CaLa8S12 (Cc); r2SCAN; formation energy from the elements: -2.5 eV/atom
Mo3V3Ti (P-1); r2SCAN; formation energy from the elements: -0.1 eV/atom
CrSrLi3N3 (R-3); r2SCAN; formation energy from the elements: -0.8 eV/atom
Zr2NiS4 (Fd-3m); r2SCAN; formation energy from the elements: -1.5 eV/atom